r²SCAN+rVV10 run on amorphous silicon calcium oxynitride (Ca/(Si+Ca) = 0.33, N/(N+O) = 0.18) (remark: a learned potential made the glass) finished: harmonic phonon specific heat at 500 K = 0.919 J g⁻¹ K⁻¹, harmonic phonon specific heat at 600 K = 0.971 J g⁻¹ K⁻¹
r²SCAN+rVV10 run on amorphous germanium-arsenic-selenium (14 at.% Ge, 22 at.% As and 64 at.% Se) (remark: a learned potential made the glass) finished: harmonic phonon specific heat at 100 K = 0.220 J g⁻¹ K⁻¹, harmonic phonon specific heat at 150 K = 0.264 J g⁻¹ K⁻¹, harmonic phonon specific heat at 200 K = 0.286 J g⁻¹ K⁻¹, harmonic phonon specific heat at 250 K = 0.298 J g⁻¹ K⁻¹, harmonic phonon specific heat at 300 K = 0.305 J g⁻¹ K⁻¹, harmonic phonon specific heat at 400 K = 0.313 J g⁻¹ K⁻¹
r²SCAN+rVV10 run on amorphous In34Mg30Zn25Ga11 oxide (remark: a learned potential made the glass) finished: harmonic phonon specific heat at 100 K = 0.203 J g⁻¹ K⁻¹, harmonic phonon specific heat at 150 K = 0.305 J g⁻¹ K⁻¹, harmonic phonon specific heat at 200 K = 0.384 J g⁻¹ K⁻¹, harmonic phonon specific heat at 250 K = 0.441 J g⁻¹ K⁻¹, harmonic phonon specific heat at 300 K = 0.481 J g⁻¹ K⁻¹, harmonic phonon specific heat at 400 K = 0.531 J g⁻¹ K⁻¹
r²SCAN+rVV10 run on a-La0.75Hf0.25O1.625 (remark: a learned potential made the glass) finished: harmonic phonon specific heat at 500 K = 0.349 J g⁻¹ K⁻¹, harmonic phonon specific heat at 600 K = 0.356 J g⁻¹ K⁻¹
r²SCAN+rVV10 run on a-Si0.75P0.11Mg0.08K0.06O1.885 (remark: a learned potential made the glass) finished: harmonic phonon specific heat at 500 K = 0.963 J g⁻¹ K⁻¹, harmonic phonon specific heat at 600 K = 1.03 J g⁻¹ K⁻¹
r²SCAN+rVV10 run on a-Ge0.09Sb0.17Se0.74 (remark: a learned potential made the glass) finished: harmonic phonon specific heat at 500 K = 0.286 J g⁻¹ K⁻¹, harmonic phonon specific heat at 600 K = 0.288 J g⁻¹ K⁻¹
r²SCAN+rVV10 run on a-Zn0.42Ga0.3Sn0.28O1.43 (remark: a learned potential made the glass) finished: harmonic phonon specific heat at 500 K = 0.520 J g⁻¹ K⁻¹, harmonic phonon specific heat at 600 K = 0.537 J g⁻¹ K⁻¹
r²SCAN+rVV10 run on a-Zr0.79Ti0.21O2 (remark: a learned potential made the glass) finished: harmonic phonon specific heat at 500 K = 0.584 J g⁻¹ K⁻¹, harmonic phonon specific heat at 600 K = 0.604 J g⁻¹ K⁻¹
r²SCAN+rVV10 run on a-As–Te (20 at.% As and 80 at.% Te) (remark: a learned potential made the glass) finished: harmonic phonon specific heat at 100 K = 0.176 J g⁻¹ K⁻¹, harmonic phonon specific heat at 150 K = 0.194 J g⁻¹ K⁻¹, harmonic phonon specific heat at 200 K = 0.202 J g⁻¹ K⁻¹, harmonic phonon specific heat at 250 K = 0.206 J g⁻¹ K⁻¹, harmonic phonon specific heat at 300 K = 0.208 J g⁻¹ K⁻¹, harmonic phonon specific heat at 400 K = 0.210 J g⁻¹ K⁻¹
r²SCAN+rVV10 run on a-Hf0.48Y0.25La0.18Al0.09O1.74 (remark: a learned potential made the glass) finished: harmonic phonon specific heat at 500 K = 0.378 J g⁻¹ K⁻¹, harmonic phonon specific heat at 600 K = 0.390 J g⁻¹ K⁻¹
r²SCAN+rVV10 run on amorphous C42H29Si29 at 2.034 g/cm³ (remark: a learned potential made the glass) finished: harmonic phonon specific heat at 100 K = 0.196 J g⁻¹ K⁻¹, harmonic phonon specific heat at 150 K = 0.376 J g⁻¹ K⁻¹, harmonic phonon specific heat at 200 K = 0.557 J g⁻¹ K⁻¹, harmonic phonon specific heat at 250 K = 0.724 J g⁻¹ K⁻¹, harmonic phonon specific heat at 300 K = 0.870 J g⁻¹ K⁻¹, harmonic phonon specific heat at 400 K = 1.09 J g⁻¹ K⁻¹
r²SCAN+rVV10 run on amorphous In91Si9 oxide (remark: a learned potential made the glass) finished: harmonic phonon specific heat at 100 K = 0.170 J g⁻¹ K⁻¹, harmonic phonon specific heat at 150 K = 0.245 J g⁻¹ K⁻¹, harmonic phonon specific heat at 200 K = 0.302 J g⁻¹ K⁻¹, harmonic phonon specific heat at 250 K = 0.343 J g⁻¹ K⁻¹, harmonic phonon specific heat at 300 K = 0.373 J g⁻¹ K⁻¹, harmonic phonon specific heat at 400 K = 0.412 J g⁻¹ K⁻¹
r²SCAN+rVV10 run on amorphous Ti57Te43 oxide (remark: a learned potential made the glass) finished: harmonic phonon specific heat at 500 K = 0.582 J g⁻¹ K⁻¹, harmonic phonon specific heat at 600 K = 0.602 J g⁻¹ K⁻¹
r²SCAN+rVV10 run on amorphous Zn79Ge21 oxide (remark: a learned potential made the glass) finished: harmonic phonon specific heat at 100 K = 0.236 J g⁻¹ K⁻¹, harmonic phonon specific heat at 150 K = 0.332 J g⁻¹ K⁻¹, harmonic phonon specific heat at 200 K = 0.404 J g⁻¹ K⁻¹, harmonic phonon specific heat at 250 K = 0.458 J g⁻¹ K⁻¹, harmonic phonon specific heat at 300 K = 0.497 J g⁻¹ K⁻¹, harmonic phonon specific heat at 400 K = 0.547 J g⁻¹ K⁻¹
r²SCAN+rVV10 run on a-Ta0.52Ti0.48O2.26 (remark: a learned potential made the glass) finished: harmonic phonon specific heat at 500 K = 0.465 J g⁻¹ K⁻¹, harmonic phonon specific heat at 600 K = 0.483 J g⁻¹ K⁻¹
r²SCAN+rVV10 run on a-Si0.45As0.06Se0.49 (remark: a learned potential made the glass) finished: harmonic phonon specific heat at 500 K = 0.424 J g⁻¹ K⁻¹, harmonic phonon specific heat at 600 K = 0.431 J g⁻¹ K⁻¹
r²SCAN run on amorphous Co0.74Mo0.13Sc0.13 alloy (remark: a learned potential made the glass) finished: harmonic phonon specific heat at 100 K = 0.234 J g⁻¹ K⁻¹, harmonic phonon specific heat at 150 K = 0.308 J g⁻¹ K⁻¹, harmonic phonon specific heat at 200 K = 0.344 J g⁻¹ K⁻¹, harmonic phonon specific heat at 250 K = 0.363 J g⁻¹ K⁻¹, harmonic phonon specific heat at 300 K = 0.375 J g⁻¹ K⁻¹, harmonic phonon specific heat at 400 K = 0.386 J g⁻¹ K⁻¹
r²SCAN+rVV10 run on a-B-Si-N-H (30 at.% Si, 21 at.% N and 7 at.% H, balance B, density 2.657 g/cm³) (remark: a learned potential made the glass) finished: harmonic phonon specific heat at 500 K = 1.18 J g⁻¹ K⁻¹, harmonic phonon specific heat at 600 K = 1.27 J g⁻¹ K⁻¹
r²SCAN+rVV10 run on a-Sb0.18Te0.52Se0.3 (remark: a learned potential made the glass) finished: harmonic phonon specific heat at 500 K = 0.221 J g⁻¹ K⁻¹, harmonic phonon specific heat at 600 K = 0.221 J g⁻¹ K⁻¹
r²SCAN+rVV10 run on a-Ge0.17Si0.15As0.08Se0.6 (remark: a learned potential made the glass) finished: harmonic phonon specific heat at 100 K = 0.222 J g⁻¹ K⁻¹, harmonic phonon specific heat at 150 K = 0.272 J g⁻¹ K⁻¹, harmonic phonon specific heat at 200 K = 0.300 J g⁻¹ K⁻¹, harmonic phonon specific heat at 250 K = 0.317 J g⁻¹ K⁻¹, harmonic phonon specific heat at 300 K = 0.328 J g⁻¹ K⁻¹, harmonic phonon specific heat at 400 K = 0.339 J g⁻¹ K⁻¹
r²SCAN+rVV10 run on a-Ga0.29Sn0.28In0.22Zn0.21O1.535 (remark: a learned potential made the glass) finished: harmonic phonon specific heat at 500 K = 0.485 J g⁻¹ K⁻¹, harmonic phonon specific heat at 600 K = 0.500 J g⁻¹ K⁻¹
r²SCAN+rVV10 run on amorphous hafnium lanthanum oxynitride (La/(Hf+La) = 0.44, N/(N+O) = 0.24) (remark: a learned potential made the glass) finished: harmonic phonon specific heat at 500 K = 0.318 J g⁻¹ K⁻¹, harmonic phonon specific heat at 600 K = 0.326 J g⁻¹ K⁻¹
r²SCAN+rVV10 run on amorphous La59Si30Zr11 oxide (remark: a learned potential made the glass) finished: harmonic phonon specific heat at 100 K = 0.187 J g⁻¹ K⁻¹, harmonic phonon specific heat at 150 K = 0.266 J g⁻¹ K⁻¹, harmonic phonon specific heat at 200 K = 0.323 J g⁻¹ K⁻¹, harmonic phonon specific heat at 250 K = 0.366 J g⁻¹ K⁻¹, harmonic phonon specific heat at 300 K = 0.397 J g⁻¹ K⁻¹, harmonic phonon specific heat at 400 K = 0.440 J g⁻¹ K⁻¹
r²SCAN+rVV10 run on a-Zn–Sn–O (20 at.% Zn, 20 at.% Sn and 60 at.% O) (remark: a learned potential made the glass) finished: harmonic phonon specific heat at 100 K = 0.184 J g⁻¹ K⁻¹, harmonic phonon specific heat at 150 K = 0.269 J g⁻¹ K⁻¹, harmonic phonon specific heat at 200 K = 0.334 J g⁻¹ K⁻¹, harmonic phonon specific heat at 250 K = 0.382 J g⁻¹ K⁻¹, harmonic phonon specific heat at 300 K = 0.417 J g⁻¹ K⁻¹, harmonic phonon specific heat at 400 K = 0.461 J g⁻¹ K⁻¹